DFT results

*SiF₂ → *SiF + *F on Mo(110) predosed with oxygen to 10.7 atoms nm⁻², 1.12 nm² cell by RPBE//rev-vdW-DF2 (remark: the layer has a lower arrangement that the search missed; the layer rearranges into a higher form than its reference, and a lower one may exist) -> reverse activation barrier from the separately adsorbed products 1.19 eV, energy of the transition state less that on the clean surface, both relative to the gas 1.43 eV